formula	space group	system	method	remark	result
rutile titanium(IV) oxide	P42/mnm	point defect Tc(Ti), spin state with total moment 3 μB for defect charge 0 and 2 μB for defect charge -1	HSE	depends on the cell's size	(0/1-) CTL above the VBM 2.95 eV; (0/1-) CTL below the CBM 0.47 eV
α-aluminum(III) oxide	-	Cl(O)–Si(Al) center, most stable geometry for each charge state	DD-r2SCAN	not checked against measurements	(0/1-) CTL above the VBM 8.46 eV; pressure dependence of the (0/-1) level above EV, d(ET − EV)/dP 22 meV/GPa; pressure coefficient of the (0/-1) transition level relative to the conduction band, as depth below the CBM 29 meV/GPa
MgAl2O4 spinel	Fd-3m	interstitial Ni	r2SCAN with HSE06 band edges	a lower state may be missing; less sure for a partly filled d or f shell; an unsure finite-size correction; the carriers may be the host's own; a charge may not be stable; the host's gap may be too narrow	(4+/3+) CTL above the VBM 0.51 eV; (4+/3+) CTL below the CBM 6.67 eV; (3+/2+) CTL above the VBM 0.62 eV; (3+/2+) CTL below the CBM 6.56 eV
V on Mo (substitutional) in a freestanding 2H-MoTe2 monolayer	-	-	dielectric-dependent range-separated hybrid r2SCAN	a charge is only barely stable; such values missed their lab check	(1+/0) CTL above the VBM 0.15 eV; (1+/0) CTL below the CBM 1.76 eV; ε(+1/0) vs. vacuum -5.25 eV
bixbyite diindium trioxide	Ia-3	point defect N(O), spin state with total moment 1 μB for defect charge 0 and 0 μB for defect charge -1	r²SCAN	this method missed its lab check	(0/1-) CTL above the VBM 1.28 eV; (0/1-) CTL below the CBM 0.38 eV
rutile germanium(IV) oxide	P42/mnm	point defect La(Ge)	HSE	less sure for a partly filled d or f shell; the host's gap may be too narrow; not checked against measurements	(0/1-) CTL above the VBM 0.76 eV; (0/1-) CTL below the CBM 3.01 eV
monoclinic HfO2	P21/c	Sr on Hf's site next to a vacancy of O, on the O site with 3 Hf neighbours at a mean 2.08 Å, net spin 1 μB at charge +1 and 0 μB at charge 0	DD-r2SCAN	one charge is never the lowest (negative U); the host itself traps this carrier about as well	(1+/0) CTL above the VBM 0.96 eV; (1+/0) CTL below the CBM 5.62 eV
cubic zinc monosulfide	-	point defect Si(S)	DD-RSH-CAM	-	(0/1-) CTL above the VBM 2.36 eV; (0/1-) CTL below the CBM 1.74 eV; (1-/2-) CTL above the VBM 3.15 eV; (1-/2-) CTL below the CBM 0.94 eV
rutile tin(IV) oxide	-	point defect Sc(Sn), most stable geometry for each charge state	DD-r2SCAN	not checked against measurements	(0/1-) CTL above the VBM 1.21 eV; pressure dependence of the (0/-1) level above EV, d(ET − EV)/dP -5 meV/GPa; pressure coefficient of the (0/-1) transition level relative to the conduction band, as depth below the CBM 59 meV/GPa
ordered Mg0.125Zn0.875Se	F-43m	point defect Ru(i), chemically ordered alloy	DD-RSH-CAM	a lower state may be missing; less sure for a partly filled d or f shell; this method missed its lab check	(2+/1+) CTL above the VBM 1.22 eV; (2+/1+) CTL below the CBM 1.98 eV; (1+/0) CTL above the VBM 2.02 eV; (1+/0) CTL below the CBM 1.18 eV
ordered In0.75Al0.25As	P-43m	point defect Re(Al), chemically ordered alloy	HSE	spin-orbit coupling matters here, and is left out; less sure for a partly filled d or f shell	(1+/0) CTL above the VBM 0.54 eV; (1+/0) CTL below the CBM 0.50 eV
orthorhombic lead(II) zirconate	-	point defect Sr(Zr)	HSE	the host's gap is unsure	(0/2-) CTL above the VBM 0.78 eV; (0/2-) CTL below the CBM 3.15 eV
gallium(III) antimonide-I	-	vanadium dopant on a Ga site, most stable geometry for each charge state	HSE	not checked against measurements	(0/1-) CTL above the VBM 0.55 eV; pressure dependence of the (0/-1) level above EV, d(ET − EV)/dP 13 meV/GPa; pressure coefficient of the (0/-1) transition level relative to the conduction band, as depth below the CBM 140 meV/GPa
ZrSiO4	I41/amd	Y on Zr's site, net spin 1 μB at charge 0 and 0 μB at charge -1	DD-r2SCAN	-	(0/1-) CTL above the VBM 0.90 eV; (0/1-) CTL below the CBM 6.78 eV
isolated Au adatom on a freestanding 2H-phase WS2 monolayer biaxially stretched by 2%	-	-	dielectric-dependent range-separated hybrid r2SCAN	such values missed their lab check	(1+/0) CTL above the VBM 0.66 eV; (1+/0) CTL below the CBM 1.76 eV; ε(+1/0) vs. vacuum -5.66 eV
cubic gallium monoarsenide	-	point defect Au(i), total spin moment of 1 μB in the 0 charge state and 0 μB in the -1 charge state, with a metastable structure in the -1 charge state	r²SCAN	one charge is never the lowest (negative U); this method missed its lab check	(0/1-) CTL above the VBM 0.87 eV; (0/1-) CTL below the CBM 0.09 eV
ordered Hf0.5Zr0.5O2	Pc	F(O)–La(Hf) center, chemically ordered alloy, most stable configuration at every charge state	DD-r2SCAN	not checked against measurements	(1-/2-) CTL above the VBM 5.77 eV; pressure dependence of the (-1/-2) level above EV, d(ET − EV)/dP 11 meV/GPa; pressure coefficient of the (-1/-2) transition level relative to the conduction band, as depth below the CBM 3 meV/GPa
low quartz (silicon(IV) oxide)	-	N(O)–Li(i) center, spin state with total moment 1 μB for defect charge +1 and 0 μB for defect charge 0	HISS	this method missed its lab check	(1+/0) CTL above the VBM 3.07 eV; (1+/0) CTL below the CBM 5.90 eV
bixbyite yttrium sesquioxide	-	point defect Ti(Y), on Y bonded to 6 O at 2.28 Å on average, magnetization 1 μB per cell at charge +2 and 0 μB per cell at charge +1, not the lowest-energy form at charge +1	r²SCAN	one charge would lose its carrier to a band; the host itself traps this carrier about as well; this method missed its lab check	(2+/1+) CTL above the VBM -0.29 eV; (2+/1+) CTL below the CBM 4.96 eV
zinc-blende InP	F-43m	Ag on In's site, net spin 1 μB at charge -1 and 0 μB at charge -2	DD-r2SCAN	-	(1-/2-) CTL above the VBM 0.70 eV; (1-/2-) CTL below the CBM 0.77 eV
rhombohedral barium metatitanate	R3m	point defect P(i)	HSE	a lower state may be missing; an unsure finite-size correction; the host's gap is unsure; this method missed its lab check	(5+/3+) CTL above the VBM 1.88 eV; (5+/3+) CTL below the CBM 2.28 eV
substitutional As on the W site in freestanding 2H-WSe2 monolayer	-	-	r2SCAN+rVV10+SOC	such values missed their lab check	(1+/0) CTL above the VBM -0.16 eV; (1+/0) CTL below the CBM 1.57 eV; ε(+1/0) vs. vacuum -5.25 eV; (0/1-) CTL above the VBM 0.72 eV; (0/1-) CTL below the CBM 0.70 eV; ε(0/-1) vs. vacuum -4.37 eV
wurtzite gallium mononitride	P63mc	Al(Ga)–v(Ga) center, spin state with total moment 1 μB for defect charge -2 and 0 μB for defect charge -3	DD-r2SCAN	-	(2-/3-) CTL above the VBM 2.50 eV; (2-/3-) CTL below the CBM 1.19 eV
β-gallium sesquioxide	-	C(O)–v(O) center, O sites: CN = 4 to Ga, d_avg = 2.01 Å, and CN = 3 to Ga, d_avg = 1.87 Å, M = 0 μB (q = +2), 1 μB (q = +1), metastable at q = +1	r²SCAN	one charge is never the lowest (negative U); this method missed its lab check	(2+/1+) CTL above the VBM 2.46 eV; (2+/1+) CTL below the CBM 0.56 eV